r²SCAN predicts that Zr4Al2CN (P-3m1) has an electrons per atom (filled shells, Zr 4d) of 2.8, a band centre from the Fermi level (filled shells, Zr 4d) of -2.48 eV, an electrons per atom (filled shells, Al 3p) of 2.2, a band centre from the Fermi level (filled shells, Al 3p) of -2.15 eV, an electrons per atom (filled shells, C 2p) of 3.2 and a band centre from the Fermi level (filled shells, C 2p) of -3.06 eV.
r2SCAN+rVV10 gives Cs2SnO2 (cesium tin oxide) (P212121) an electrons per atom (filled shells, O 2p) of 5.2 and a band centre from the valence band top (filled shells, O 2p) of -2.22 eV.
r²SCAN gives La2InN3 (C2/c) an electrons per atom (filled shells, La 5d) of 1.5, a band centre from the valence band top (filled shells, La 5d) of -2.04 eV, an electrons per atom (filled shells, La 4f) of 0.2, a band centre from the valence band top (filled shells, La 4f) of -1.04 eV, an electrons per atom (filled shells, In 5s) of 0.8 and a band centre from the valence band top (filled shells, In 5s) of -6.42 eV.
r²SCAN gives aragonite-type LaBO3 an electrons per atom (filled shells, O 2p) of 4.8 and a band centre from the valence band top (filled shells, O 2p) of -2.24 eV.
r2SCAN+rVV10 gives Rb2MnP2S6 (P21/c) an electrons per atom (filled shells, Rb 4p) of 6.0, a band centre from the valence band top (filled shells, Rb 4p) of -10.56 eV, an electrons per atom (filled shells, Mn 3d) of 5.3, a band centre from the valence band top (filled shells, Mn 3d) of -2.56 eV, an electrons per atom (filled shells, P 3p) of 2.9 and an electrons per atom (filled shells, S 3p) of 4.7.
r²SCAN gives ZrNb2Co9 intermetallic (R-3m) an electrons per atom (filled shells, Zr 4d) of 3.1, a band centre from the Fermi level (filled shells, Zr 4d) of -2.72 eV, an electrons per atom (filled shells, Nb 4d) of 4.4, a band centre from the Fermi level (filled shells, Nb 4d) of -2.41 eV, an electrons per atom (filled shells, Co 3d) of 7.7 and a band centre from the Fermi level (filled shells, Co 3d) of -2.81 eV.
r2SCAN+rVV10 predicts that PbSn2Br6 (R-3m) has an electrons per atom (filled shells, Pb 6s) of 2.0, a band centre from the valence band top (filled shells, Pb 6s) of -6.87 eV, an electrons per atom (filled shells, Pb 6p) of 1.4, an electrons per atom (filled shells, Sn 5s) of 2.0, a band centre from the valence band top (filled shells, Sn 5s) of -4.92 eV and an electrons per atom (filled shells, Sn 5p) of 1.4.
r²SCAN predicts that Sr2GdO4 (strontium gadolinium oxide) (Pbam) has an electrons per atom (filled shells, Gd 5d) of 1.3, a band centre from the Fermi level (filled shells, Gd 5d) of -2.07 eV, an electrons per atom (filled shells, Gd 4f) of 7.0, a band centre from the Fermi level (filled shells, Gd 4f) of -2.50 eV, an electrons per atom (filled shells, O 2p) of 5.0 and a band centre from the Fermi level (filled shells, O 2p) of -1.57 eV.
r²SCAN gives HfNb4Ir5 intermetallic (P4/mmm) an electrons per atom (filled shells, Hf 5d) of 3.0, a band centre from the Fermi level (filled shells, Hf 5d) of -3.26 eV, an electrons per atom (filled shells, Nb 4d) of 4.2, a band centre from the Fermi level (filled shells, Nb 4d) of -2.75 eV, an electrons per atom (filled shells, Ir 5d) of 7.9 and a band centre from the Fermi level (filled shells, Ir 5d) of -3.27 eV.
r²SCAN gives BaAlRuO6 (barium aluminum ruthenium oxide) (P312) an electrons per atom (filled shells, O 2p) of 4.9 and a band centre from the valence band top (filled shells, O 2p) of -2.76 eV.
r²SCAN predicts that La2InSn (Amm2) has an electrons per atom (filled shells, La 5d) of 2.1, a band centre from the Fermi level (filled shells, La 5d) of -1.51 eV, an electrons per atom (filled shells, La 4f) of 0.1, a band centre from the Fermi level (filled shells, La 4f) of -1.20 eV, an electrons per atom (filled shells, In 5s) of 1.2 and a band centre from the Fermi level (filled shells, In 5s) of -5.34 eV.
r²SCAN predicts that Y2Ni2Ge3 (Cmcm) has an electrons per atom (filled shells, Ge 4p) of 3.0 and a band centre from the Fermi level (filled shells, Ge 4p) of -3.29 eV.
r²SCAN gives In2Ga4Sn intermetallic (Cmmm) an electrons per atom (filled shells, Ga 4p) of 1.8, a band centre from the Fermi level (filled shells, Ga 4p) of -4.15 eV, an electrons per atom (filled shells, Sn 5s) of 1.5, a band centre from the Fermi level (filled shells, Sn 5s) of -6.31 eV, an electrons per atom (filled shells, Sn 5p) of 2.2 and a band centre from the Fermi level (filled shells, Sn 5p) of -3.66 eV.
r²SCAN gives LiGe (I41/a) an electrons per atom (filled shells, Ge 4s) of 1.5, a band centre from the Fermi level (filled shells, Ge 4s) of -8.86 eV, an electrons per atom (filled shells, Ge 4p) of 3.1 and a band centre from the Fermi level (filled shells, Ge 4p) of -3.32 eV.
r²SCAN gives MgAg2In intermetallic (P4/mmm) an electrons per atom (filled shells, Ag 4d) of 9.8, a band centre from the Fermi level (filled shells, Ag 4d) of -5.46 eV, an electrons per atom (filled shells, In 5s) of 1.4, a band centre from the Fermi level (filled shells, In 5s) of -5.61 eV, an electrons per atom (filled shells, In 5p) of 2.6 and a band centre from the Fermi level (filled shells, In 5p) of -3.32 eV.
r²SCAN predicts that Hf2Ta3Ge4 (hafnium tantalum germanide) (P21/c) has an electrons per atom (filled shells, Ge 4p) of 2.9 and a band centre from the Fermi level (filled shells, Ge 4p) of -4.33 eV.